Calculated properties

Task: estimate the DFT-LDA result for CoAuAs4 (space group C2/m, #12) (remark: doubtful: it includes the strain energy of another functional's geometry).
Answer: ΔEf 0.13 eV/atom

Task: estimate the DFT (PBEsol) result for SnGeSi6 (space group R3m) (+2.4% biaxial strain in the (0001) plane).
Answer: E_strained − E_unstrained 13.90 meV per atom and mean in-plane normal stress in the tension-positive convention 4.090 GPa

Task: estimate the LDA+SOC result for Tl6GaSb (space group P-6m2).
Answer: electronic density of states near the Fermi level (within about 0.2 eV) 0.485 states/eV per atom

Q: What does DFT-LDA give for YSc6GaN8 (space group Pm)?
A: The average of the 6 shortest interatomic distances from the Ga site is 2.233 Å.